Within PBEsol ΔSCF on r²SCAN+rVV10 geometries, a surface Ru atom (bonded to 6 Al and 4 Ru, and to C and O of the adsorbate; level with the adsorbate-free surface's top heavy atom) beside intact adsorbed acetone on bare, unpassivated (110) RuAl (adsorbate coverage of 1.00 per nm²) (remark: its lab check passed, but had no case like this; its calibration, in a metal, may not carry over) is found to have a BE(Ru 3d5/2) relative to the Fermi edge with single-line experimental calibration of 279.16 eV. Within r²SCAN ΔSCF on r²SCAN+rVV10 geometries, a surface Ru atom (bonded to 9 Ru, and to N and Hf of the adsorbate; 0.2 Å above the adsorbate-free surface's top heavy atom; one of 2 alike) beside intact adsorbed Hf(NEtMe)4 on bare (0001)-oriented ruthenium surface (adsorbate coverage of 0.63 per nm²) (remark: its lab check passed, but had no case like this) is found to have a BE(Ru 3d5/2) relative to the Fermi edge with single-line experimental calibration of 279.71 eV, a Ru 3d5/2 core-level shift with respect to the substrate line of -0.28 eV, a Ru 3d5/2 BE shift from the substrate line (initial-state part only) of -0.30 eV and a screening component of the substrate-referenced ruthenium 3d5/2 binding-energy shift of 0.02 eV.